wurtzite AlN [P63mc], Co on Al's site, in the growth that favours it most / r²SCAN with HSE06 band edges / E$_f$(q = +2, E$_F$ = E$_{VBM}$) 0.80 eV / E$_f$(q = +1, E$_F$ = E$_{VBM}$) 1.34 eV / E$_f$(q = 0, E$_F$ = E$_{VBM}$) 2.55 eV / E$_f$(q = -1, E$_F$ = E$_{VBM}$) 5.05 eV / E$_f$(q = -2, E$_F$ = E$_{VBM}$) 10.45 eV